DFT results

HSE06+D3 predicts that ZrSn$_2$PtSe$_8$ (P2/m) (pressure: 3 GPa) has a V/N of 23.3 A^3/atom.
vdW-DF-C09 gives NiCo$_2$Ge$_2$ (P4/mbm) (pressure: 5 GPa) a D(E) averaged from about 0.2 eV below to about 0.2 eV above E$_F$ of 0.683 states/eV per atom.
LDA (VWN) gives zinc-blende BeS ((001) plane strained biaxially by +1%) a CBM effective mass of 0.37 m₀.
r2SCAN predicts that ZrRu$_5$Si$_4$ (P4/mmm) has a density of 8.835 g/cm³, an avg. NN distance r$_{NN}$ of 2.526 Å, a unit-cell edge length a of 2.943 Å, a c lattice constant of 15.38 Å and an avg. NN distance at the Zr site (14 neighbors) of 2.942 Å.